[DD-r²SCANH] rhombohedral Ba₃SiS₄O (space group R3m, rhombohedral): median photon energy of the optical transitions = 8.524 eV
[hybrid DFT (HSE06)] rhombohedral SnGeO₃ (space group R3̄, rhombohedral): median photon energy of the optical transitions = 8.181 eV
[PBEsol+D3(BJ)] Li3PSe4 (space group I-42m) (remark: doubtful: it relaxed to a cell whose proportions differ from the given one's by over 8%): median photon energy of the optical transitions = 5.206 eV
[mBJ] tetragonal GaAl₅As₆ (space group P4̄m2, tetragonal): median photon energy of the optical transitions = 4.949 eV
[DFT (r2SCAN)] HfO2 (space group Pca21): median photon energy of the optical transitions = 9.829 eV
[mBJ] triclinic AgLiCdSiSe₂S₂ (space group P1, triclinic): median photon energy of the optical transitions = 6.889 eV
[MS-PBEl] monoclinic Al₂SeSTe (space group Cc, monoclinic): median photon energy of the optical transitions = 6.021 eV
[B3PW91] monoclinic ZrMo₂O₈ (space group C2/c, monoclinic): median photon energy of the optical transitions = 8.586 eV
[M06-2X] monoclinic Se₄TeO (space group C2, monoclinic): median photon energy of the optical transitions = 6.238 eV
[hybrid DFT (HSE06)] pyrochlore Sc₂Ge₂O₇: median photon energy of the optical transitions = 10.28 eV
[DFT-PBEsol] monoclinic ordered ZnS₀.₇₅Te₀.₂₅ (space group Cm, monoclinic): median photon energy of the optical transitions = 5.417 eV
[DFT (r2SCAN)] monoclinic ordered Zn₀.₅Hg₁.₅V₂O₇ (space group C2, monoclinic): median photon energy of the optical transitions = 5.801 eV
[MN12-SX] rhombohedral Ca₂MgV₂O₈ (space group R3̄m, rhombohedral): median photon energy of the optical transitions = 9.287 eV
[evGW0@r²SCAN] monoclinic MgP₄ (space group P2₁/c, monoclinic): median photon energy of the optical transitions = 5.535 eV
[evGW0@r²SCAN] orthorhombic KHS (space group Pmc2₁, orthorhombic): median photon energy of the optical transitions = 11.58 eV
[hybrid DFT (HSE06)] triclinic ordered Mg₀.₈Zn₀.₂S₀.₂Te₀.₈ (space group P1, triclinic): median photon energy of the optical transitions = 6.057 eV